Formula & Space group & Case & Method & Relaxation volume Ω_rel of an interstitial hydrogen atom [Å3] & Change in total magnetic moment of the cell on adding one H atom [μB] \\
\hline
Mg3BN3 & P63/mmc & interstitial H & r2SCAN & 4.9 & 0.00 \\
cubic Hg3BeTe4 & P-43m & hydrogen interstitial (H_i) & r2SCAN+rVV10 & 23.0 & 0.00 \\
monoclinic ordered In0.75Al0.25N & Cm & hydrogen interstitial (H_i) & r2SCAN & 12.9 & 0.00 \\
tetragonal La3Ni4P4O2 & I4/mmm & hydrogen interstitial (H_i) & r2SCAN & -2.3 & 0.00 \\